First-principles data

| Compound | Symmetry | System | Functional | Logarithmic moment ω$_{log}$ of the Eliashberg spectral function at the r2SCAN level, after any spin-orbit correction [meV] | λ⟨ω²⟩ [meV²] |
|---|---|---|---|---|---|
| Ga$_{10}$NiLa$_3$ | Immm, orthorhombic | spin-orbit: if heavy | DFT (r2SCAN) | 13.2 | 78.5 |